We ran DFT-HSE06 on a pair made of substitutional Sn and Fe at an interstitial site in silicon-I (charge +1, spin 3/2, about C2v symmetry, nucleus: Si with 4 Si at 2.33 to 2.36 Å, 4.8 Å from the atom with the most spin, mean of 2 alike) (remark: the isotropic part lacks core polarization) and found that its principal ²⁹Si hyperfine value (smallest in size) is -1.43 MHz, its principal ²⁹Si hyperfine value (middle in size) is -1.56 MHz and its principal ²⁹Si hyperfine value (largest in size) is -3.19 MHz.
When a pair made of an O substitutional on C and an O substitutional on C in 4H-silicon carbide (No. 186) (4H polytype, charge -1, spin 1/2, on the hexagonal site of C and the hexagonal site of C, about C1 symmetry, nucleus: Si with 3 C at 1.94 to 1.98 Å and 1 Si at 2.35 Å, 2.9 Å from the atom with the most spin) is calculated with DFT-HSE06 (remark: the isotropic part lacks core polarization), the principal ²⁹Si hyperfine value (smallest in size) is 0.69 MHz, the principal ²⁹Si hyperfine value (middle in size) is 1.94 MHz and the principal ²⁹Si hyperfine value (largest in size) is -22.3 MHz.
When a N-on-Si antisite in beta-silicon nitride (charge +2, spin 1/2, about Cs symmetry, nucleus: Si with 4 N at 1.73 to 1.75 Å, 3.35 Å from the atom with the most spin, mean of 2 alike) is calculated with DFT-HSE06 (remark: the isotropic part lacks core polarization), the principal ²⁹Si hyperfine value (smallest in size) is 1.39 MHz, the principal ²⁹Si hyperfine value (middle in size) is 3.10 MHz and the principal ²⁹Si hyperfine value (largest in size) is 3.23 MHz.
When C on O's site in alpha-quartz SiO2 (P3221) (charge 0, spin 1, about C1 symmetry, nucleus: Si with 3 O at 1.61 to 1.62 Å and 1 C at 1.79 Å, 1.79 Å from the atom with the most spin, the lower in isotropic coupling's size of 2 such) is calculated with DFT-HSE06 (remark: the isotropic part lacks core polarization), the principal ²⁹Si hyperfine value (smallest in size) is 25.2 MHz, the principal ²⁹Si hyperfine value (middle in size) is 27.2 MHz and the principal ²⁹Si hyperfine value (largest in size) is 31.4 MHz.
When Sn on Si's site in Si2N2O (Cmc21) (charge -1, spin 1/2, about C1 symmetry, nucleus: Si with 1 O at 1.64 Å and 3 N at 1.66 to 1.72 Å, 3.09 Å from the atom with the most spin) is calculated with DFT-HSE06 (remark: this charge is never the stable one; the isotropic part lacks core polarization), the principal ²⁹Si hyperfine value (smallest in size) is 4.45 MHz, the principal ²⁹Si hyperfine value (middle in size) is 6.63 MHz and the principal ²⁹Si hyperfine value (largest in size) is 7.51 MHz.